{"formula": "5-layer stack of InSe in AbbA BccB CaaC AbbA CaaC stacking", "case": "stacking listed bottom to top, anions in uppercase", "xc": "DFT-LDA", "remark": "not checked against measurements", "Ev vs. top-surface vacuum level [eV]": -5.494, "conduction band minimum relative to the top vacuum level [eV]": -4.909}
{"formula": "reaction H₂* + Cl* → HCl* + H* on Al/Rh-terminated RhAl(110) precovered with 6.9 Cl per nm²", "case": "cell cross-section 1.01 nm^2", "xc": "RPBE//rev-vdW-DF2", "remark": "an adsorbed state may be short-lived", "Ea,rev (from separately adsorbed products) [eV]": 0.53}